In6N2P3Sb [Pm, No. 6], -0.5% biaxial strain in the (010) plane by r²SCAN → theoretical bandgap energy 0.0 eV
AlTa5 [C2/m, No. 12], at 9 GPa by BEEF-vdW → theoretical bandgap energy 0.0 eV
Mg3PbSeTe3 [Pmm2, No. 25] by r²SCAN → theoretical bandgap energy 1.6 eV
Ge3Sn2SeTe4 [Imm2, No. 44], +2% biaxial strain in the (001) plane by HSE → theoretical bandgap energy 0.3 eV
ordered W1.5Mo1.5Ni [P4mm, No. 99] by HSE → theoretical bandgap energy 0.0 eV
Al8PAs3Sb4 [C2] by HSE06@PBE → theoretical bandgap energy 1.8 eV
PtPd2CoTe6 [R-3, No. 148] by r2SCAN+rVV10 → theoretical bandgap energy 0.0 eV
Cd4KRbCs2P4 [C2/m, No. 12], -1% biaxial strain in the (010) plane by r²SCAN → theoretical bandgap energy 0.7 eV
ordered Sn0.5Si0.5O2 [Cmmm, No. 65] by SCAN → theoretical bandgap energy 2.9 eV
Au3Ag2MgSr [C2, No. 5] by HSE → theoretical bandgap energy 0.0 eV
C4HN5 [P21/c], +1.5% uniaxial strain along [100], other dimensions held by HSE06+D3(BJ) → theoretical bandgap energy 5.2 eV
Al2Ga2NP3 [Cm, No. 8], +2% biaxial strain in the (100) plane by DD-RSH-CAM → theoretical bandgap energy 1.2 eV